Calculated properties

1. Ru3NiPt2Al6 (space group Cmmm), (010) surface, 6.4 Å film: r2SCAN meta-GGA surface energy σ 1.89 J/m²
2. Al2CO (space group P-6m2), (11-20) surface, 6.9 Å film: DFT-LDA ionization potential (IP) 5.47 eV
3. VMoO5 (vanadyl molybdate) (space group P4/n), two-dimensional crystal, 1-layer: vdW-DF-cx magnetic moment 0.14 μ_B/atom
4. MoSTe (space group Cm), two-dimensional crystal, 2 monolayers: PBE+D3(BJ) computed smallest direct gap 0.994 eV
5. Mg4GeSiO8 (space group P3m1): DFT (PBE) unit cell dimension a 6.045 Å, cell length c 4.909 Å
6. W2Ta2S3Te3Se2 (space group P3m1): DFT-LDA (remark: doubtful: it includes the strain energy of another functional's geometry) formation enthalpy -0.57 eV/atom
7. vanadium molybdenum nitride (VMoN2) (space group P-3m1), P replacing N, site fraction 1/18: r2SCAN meta-GGA (remark: doubtful: it includes the strain energy of another functional's geometry) ΔE_sub 2.91 eV
8. tantalum niobium sulfide (TaNbS8) (space group P422): DFT-LDA (remark: doubtful) density of states N(E) averaged over approximately EF ± 0.4 eV 0.248 states/eV per atom